Crystal; Symmetry; System; Method; Average volume per atom [Å^3/atom]
Y₃AlO₆; Cmc2₁; P = 9 GPa; PBEsol; 12